Formula, Case, Theory, Lowest Hirshfeld (stockholder) charge at any one fluorine centre [e], Maximum Hirshfeld partial charge among the F atoms [e], Hirshfeld charge summed over the atoms of the CH moiety [e], Hirshfeld charge summed over the atoms of the CH2 moiety [e], Partial charge (Hirshfeld) of the C not bound to any H [e]
gaseous CF3CH2CHF2, "name: 1,1,1,3,3-pentafluoropropane", ωB97X-D3(BJ), -0.09, -0.07, 0.18, 0.04, 0.21